| formula | symmetry | system | method | DFT formation energy E_form (BEEF-vdW) [eV/atom] | formation energy uncertainty from the BEEF-vdW ensemble [eV/atom] | ensemble spread of the energy of decomposition into competing phases [meV atom⁻¹] | ensemble probability of stability against decomposition into its competing phases [%] |
|---|---|---|---|---|---|---|---|
| NbF4 | I4/mmm | compare: mixture | BEEF-vdW | -3.068 | 0.249 | 45 | 22 |
| triclinic NbNS4 | P-1 | compare: mixture | BEEF-vdW | -0.541 | 0.039 | 38 | 48 |
| hexagonal Zr2CAs | P63/mmc | compare: mixture | BEEF-vdW | -0.959 | 0.176 | 17 | 15 |
| ThOs3B2 | P6/mmm | compare: mixture | BEEF-vdW | -0.371 | 0.029 | 86 | 31 |